[r2SCAN on r2SCAN+rVV10 geometries] F/a-HfO2 at 6.7 F atoms nm⁻², C atom (bonded to 3 H and Ga; C-Ga 1.99 Å) of intact adsorbed GaMe3, coverage 0.84 per nm² (remark: one small patch, and a learned potential made the glass; the surface is metastable, as it has a lower form): Bader charge on C in the ground state = -0.42 e, Q_Bader of C (final state, incl. core-hole charge) = -1.25 e, core-hole-induced increase in the adsorbate's Bader electron count (overestimates CT) = 0.12
[r2SCAN+rVV10] (100) surface of β-ZrF4, ligand transfer F* + SiHCl(CH3)2 → Cl* + SiHF(CH3)2, which hands Cl to a top Zr atom (originally bonded to 6 F), 1.54 nm² cell (remark: not checked against measurements): lowest bound-state energy found, referenced to the separated reactants = -1.27 eV, ΔE (most strongly bound state found → separated products) = 1.13 eV
[transition-state theory on HSE06-D3(BJ)//r2SCAN+rVV10] bare α-quartz SiO2(0001), closed by siloxane bridges, etch step (*O)2SiF2 + HF(g) + HF(g) → (*O)SiF3 + *OH + HF(g) (HF breaking the Si-O back bond, with a second HF as the proton's relay; once the site has reacted with 2 HF), 1.44 nm² cell (remark: r2SCAN+rVV10 missed its lab check on barriers): log10 of the rate constant in s⁻¹ for reaction from the adsorbed state at 25 °C = -2.1, log10 of the rate constant in s⁻¹ for reaction from the adsorbed state at 250 °C = 3.6, log10 of the rate constant in s⁻¹ for reaction from the adsorbed state at 600 °C = 6.6
[rev-vdW-DF2] NH3* dissociation to NH2* and H* on the Mo(110) surface with 2.3 preadsorbed EtCp ligands per nm², 1.75 nm² cell (remark: this method missed its lab check on clean surfaces' barriers): reaction barrier measured from the adsorbed reactant = 0.55 eV, reverse activation barrier from the separately adsorbed products = 1.68 eV